{"formula": "hexagonal Sc3IrGa3Ge2", "sg": "P-62m, hexagonal", "xc": "r2SCAN", "4p orbital population per Ga atom (occupied states)": 2.3, "centre of gravity of the occupied Ga 4p states with respect to the Fermi energy [eV]": -4.36, "4s orbital population per Ge atom (occupied states)": 1.3, "centre of gravity of the occupied Ge 4s states with respect to the Fermi energy [eV]": -9.55, "4p orbital population per Ge atom (occupied states)": 3.2, "centre of gravity of the occupied Ge 4p states with respect to the Fermi energy [eV]": -3.60}
{"formula": "orthorhombic YSc2Au", "sg": "Immm, orthorhombic", "xc": "r2SCAN", "4d orbital population per Y atom (occupied states)": 2.2, "centre of gravity of the occupied Y 4d states with respect to the Fermi energy [eV]": -1.70, "3d orbital population per Sc atom (occupied states)": 1.8, "centre of gravity of the occupied Sc 3d states with respect to the Fermi energy [eV]": -1.00, "5d orbital population per Au atom (occupied states)": 9.5, "centre of gravity of the occupied Au 5d states with respect to the Fermi energy [eV]": -5.24}
{"formula": "tetragonal Ba2MgAu", "sg": "P4/mmm, tetragonal", "xc": "r2SCAN", "5p orbital population per Ba atom (occupied states)": 6.0, "centre of gravity of the occupied Ba 5p states with respect to the Fermi energy [eV]": -14.25, "5d orbital population per Au atom (occupied states)": 9.9, "centre of gravity of the occupied Au 5d states with respect to the Fermi energy [eV]": -4.45}
{"formula": "tetragonal Ag2AuBi", "sg": "P4/mmm, tetragonal", "xc": "r2SCAN", "4d orbital population per Ag atom (occupied states)": 9.9, "centre of gravity of the occupied Ag 4d states with respect to the Fermi energy [eV]": -4.83, "5d orbital population per Au atom (occupied states)": 9.7, "centre of gravity of the occupied Au 5d states with respect to the Fermi energy [eV]": -4.42, "6s orbital population per Bi atom (occupied states)": 1.9, "centre of gravity of the occupied Bi 6s states with respect to the Fermi energy [eV]": -11.10}
{"formula": "Y2Ni3Sn5", "sg": "Cmc21", "xc": "r2SCAN", "5p orbital population per Sn atom (occupied states)": 2.8, "centre of gravity of the occupied Sn 5p states with respect to the Fermi energy [eV]": -3.71}
{"formula": "rhombohedral Ba2Rh6SnAs", "sg": "R-3, rhombohedral", "xc": "r2SCAN", "5p orbital population per Sn atom (occupied states)": 2.9, "centre of gravity of the occupied Sn 5p states with respect to the Fermi energy [eV]": -3.13, "4s orbital population per As atom (occupied states)": 1.6, "centre of gravity of the occupied As 4s states with respect to the Fermi energy [eV]": -12.17, "4p orbital population per As atom (occupied states)": 3.7, "centre of gravity of the occupied As 4p states with respect to the Fermi energy [eV]": -4.43}
{"formula": "YbPd2Ge2", "sg": "I4/mmm", "xc": "r2SCAN", "4s orbital population per Ge atom (occupied states)": 1.3, "centre of gravity of the occupied Ge 4s states with respect to the Fermi energy [eV]": -9.28, "4p orbital population per Ge atom (occupied states)": 2.8, "centre of gravity of the occupied Ge 4p states with respect to the Fermi energy [eV]": -3.49}
{"formula": "tetragonal Ca2Pd4GaSi3", "sg": "P-4m2, tetragonal", "xc": "r2SCAN", "3p orbital population per Si atom (occupied states)": 3.0, "centre of gravity of the occupied Si 3p states with respect to the Fermi energy [eV]": -3.31}